1. Tl$_3$LaCl$_6$ (P2$_1$/c, monoclinic): r2SCAN+rVV10 E$_f$ -1.83 eV/atom
2. CuAlGeSe$_4$ (I$\bar{4}$, tetragonal): DFT (r2SCAN) E$_f$ -0.57 eV/atom